crystal & system & theory & HSE06 band gap with 12% exact exchange [eV] & measured \\
\hline
hematite (Fe$_{2}$O$_{3}$) & share: 12 & HSE06 with 12% exact exchange & 1.93 & band gap 2.3 eV (approximate) \\